First-principles data

1. tetragonal Al4AuFe3 [P4/mmm]: r2SCAN meta-GGA reflectivity at 450 nm 43 %, reflectivity at 550 nm 47 %, reflectivity at 633 nm 52 %, reflectivity at 650 nm 52 %
2. hexagonal Ir3Re [P63/mmc]: r2SCAN meta-GGA bare intraband plasma frequency ħω_p 5.83 eV, fraction of incident sunlight absorbed by an opaque specimen 34 %, fraction of daylight transmitted by a 10-nm-thick film 13 %, hyperbolic window width 0.00 eV, absorptive part ε_2 of the interband dielectric function averaged from 800 to 2500 nm 56